{"compound": "Hg2STe", "space_group": "P3m1, trigonal", "method": "DFT (r2SCAN)", "lowest optical phonon frequency at Γ (imaginary shown as negative) [1/cm]": 14.28}